Calculated properties

Task: estimate the LDA result for Rb2MoF6 (space group P-3m1).
Answer: near-Fermi-level density of states (DOS, window half-width ≈ 0.2 eV) 0.836 states/eV per atom, spin polarisation near the Fermi level 100 % and largest atomic spin magnetic moment 1.588 μB

Q: What does PBEsol give for YZnAl intermetallic (space group Imm2, #44) (in the YZnGa lattice)?
A: The near-Fermi-level density of states (DOS, window half-width ≈ 0.2 eV) is 0.661 states/eV per atom.